DFT results

WSSe [P-6m2, hexagonal], neutral missing W atom (next to 6 S), cell size N_atoms = 24 | r²SCAN (remark: doubtful: the moment doesn't fit the electron count, so bands are partly filled on this k-mesh) | net spin magnetic moment per cell 1.876 μ_B | maximum local spin moment 0.164 μ_B
2H-molybdenum(IV) selenide, Sb-on-Mo substitution, 1 out of 8 | TPSS | net spin magnetic moment per cell 0.988 μ_B | maximum local spin moment 0.259 μ_B
magnesium chromite [I41/amd, tetragonal], neutral missing Cr atom, cell size N_atoms = 28 | GGA-PBE | net spin magnetic moment per cell 2.02 μ_B | maximum local spin moment 3.013 μ_B
WMoTe4 [P-3m1], V substituting for Mo, 1 in 6 | LDA (remark: doubtful: the moment doesn't fit the electron count, so bands are partly filled on this k-mesh) | net spin magnetic moment per cell 0.565 μ_B | maximum local spin moment 0.292 μ_B
chalcopyrite lithium indium ditelluride [I-42d, tetragonal], Ni-on-Li substitution, 1 out of 8 | GGA-PBE | net spin magnetic moment per cell 1 μ_B | maximum local spin moment 0.771 μ_B
CdMgS2 [P3m1, trigonal], neutral missing Cd atom, cell size N_atoms = 36 | r²SCAN+D4 | net spin magnetic moment per cell 2 μ_B | maximum local spin moment 0.266 μ_B
ScInN2 [R-3m, rhombohedral], neutral missing In atom, cell size N_atoms = 28 | mBJ (remark: doubtful) | net spin magnetic moment per cell 3 μ_B
WMoO6 [Pc, monoclinic], Nb-on-W substitution, 1 out of 4 | r²SCAN+rVV10 (remark: doubtful: the moment doesn't fit the electron count, so bands are partly filled on this k-mesh) | net spin magnetic moment per cell 0.555 μ_B | maximum local spin moment 0.060 μ_B
In2AlAs2Sb [P3m1, trigonal], Si-on-Sb substitution, ε_biaxial = -1.6%, strain plane (0001) in the ordered-cell basis, doping level 1/4 | LDA (remark: doubtful) | net spin magnetic moment per cell 0.001 μ_B | maximum local spin moment 0.000 μ_B
W3MoS8 [P-6m2, hexagonal], In-on-W substitution (site 2 of 2), 1 out of 12 | LDA (remark: doubtful) | net spin magnetic moment per cell 0.000 μ_B | maximum local spin moment 0.000 μ_B
ZrTiN2I2 [Pmm2], Se substituting for I (3-fold site), 1 in 8 | rVV10 (remark: doubtful) | net spin magnetic moment per cell 0.036 μ_B | maximum local spin moment 0.013 μ_B
hafnium zirconate [P21/m, monoclinic], neutral missing Zr atom, cell size N_atoms = 24 | RPBE | net spin magnetic moment per cell 3.976 μ_B | maximum local spin moment 0.646 μ_B
GeSiN2O [Cm, monoclinic], neutral missing Ge atom, cell size N_atoms = 30 | r²SCAN+rVV10 | net spin magnetic moment per cell 4 μ_B | maximum local spin moment 0.755 μ_B
Mo2STe3 [P3m1], neutral S vacancy, 24-atom cell | LDA (remark: doubtful) | net spin magnetic moment per cell 0.112 μ_B | maximum local spin moment 0.042 μ_B
BaSe [I4/mmm], neutral Se vacancy, under -0.75% of biaxial strain in the (001) plane, 32-atom cell | HSE03 (remark: doubtful) | net spin magnetic moment per cell 2 μ_B
rutile MgF2 [P42/mnm], S substituting for F, 1 in 16 | r²SCAN | net spin magnetic moment per cell 1 μ_B | maximum local spin moment 0.532 μ_B
CeCu2Ge2 [I4/mmm, tetragonal], Ga-on-Ge substitution, 1 out of 10 | GGA-PBE | net spin magnetic moment per cell 2.897 μ_B | maximum local spin moment 0.576 μ_B
antifluorite dilithium selenide, As-on-Se substitution, 1 out of 16 | LDA | net spin magnetic moment per cell 1 μ_B | maximum local spin moment 0.267 μ_B
Hf2S3Se [P3m1, trigonal], P-on-S substitution (site 3 of 3), 1 out of 12 | r²SCAN+D3(BJ) (remark: doubtful) | net spin magnetic moment per cell 0.222 μ_B | maximum local spin moment 0.047 μ_B
post-perovskite calcium iridate, neutral missing O atom (4-fold site), cell size N_atoms = 30 | SCAN (remark: doubtful) | net spin magnetic moment per cell 5.528 μ_B
m-hafnium(IV) oxide, Y-on-Hf substitution, 25% Y-doped | GGA-PBEsol (remark: doubtful) | net spin magnetic moment per cell 0.009 μ_B | maximum local spin moment 0.004 μ_B
GaAlN2 [Cm, monoclinic], neutral Al interstitial, cell size N_atoms = 36 | GGA-PBEsol (remark: doubtful) | net spin magnetic moment per cell 0.000 μ_B | maximum local spin moment 0.000 μ_B
wurtzite MgTe [P63mc], P substituting for Te, 1 in 18 | HSE03 (remark: doubtful) | net spin magnetic moment per cell 1 μ_B
carbon, substitutional N dopant in a sheet, 12.5% N-doped | GGA-PBEsol (remark: doubtful) | net spin magnetic moment per cell 0.165 μ_B | maximum local spin moment 0.013 μ_B